{"formula": "first intermediate in the aqueous oxidation of the Ge-Si bond of GeH(OH)2-SiH3 (a cluster model of SiGe) by H2O2 with HF", "case": "3 further explicit waters, etchant at 1 mol/L, its parts already together, multistep oxidation; at this point: with the bond broken and nothing in its place", "xc": "ωB97M-V/SMD//B3LYP-D4", "net atomic charge of the germanium centre from intrinsic atomic orbitals [e]": 0.52, "partial charge on the leaving silicon from intrinsic atomic orbital analysis [e]": 1.08}